DFT results

gas-phase ligand-exchange reaction SiHBr3 + AlH3 → SiH2Br2 + AlH2Br by ωB97X-D3(BJ) => entropy change from separated reactants to the transition state on the singlet potential energy surface at 298 K and 1 bar -147.8 J/(mol K), ZPVE term in the enthalpy barrier for the singlet channel with respect to infinitely separated reactants 11.1 kJ/mol
the gas-phase oxidative addition PtCl2(CO)2 + H2S → PtH(SH)Cl2(CO)2 by ωB97X-D3(BJ) => entropy change from separated reactants to the transition state on the singlet potential energy surface at 298 K and 1 bar -142.0 J/(mol K), ZPVE term in the enthalpy barrier for the singlet channel with respect to infinitely separated reactants 0.2 kJ/mol